Simulation summary

Hf4Ti2SiGeO16 (P-4m2) by PET-OMat-S (machine-learned potential) → elastic constant C44 52.34 GPa